DFT results

Formula & Space group & Case & Method & Remark & Result \\
\hline
monoclinic HfZr$_{3}$Ni$_{2}$Ge$_{2}$Si$_{2}$ & Cm & - & BEEF-vdW & - & density of states within about 0.4 eV of the Fermi level 0.535 states/eV per atom \\
orthorhombic astatine & Cmce & 2D sheet, 4 ML & PET-MAD-S 1.6+D3(BJ) (machine-learned potential) & - & cleavage energy 0.3 J/m² \\
Fe2ErSi2 & No. 139 & - & HSE06 hybrid DFT & - & theoretical band gap 0.0 eV \\
epsilon-indium monoselenide & P$\bar{6}$m2 & substitutional sodium on the selenium site (site 2 of 2), substituted fraction x = 1/16 & optB86b-vdW & doubtful: it includes the strain energy of another functional's geometry & substitution energy 1.2 eV \\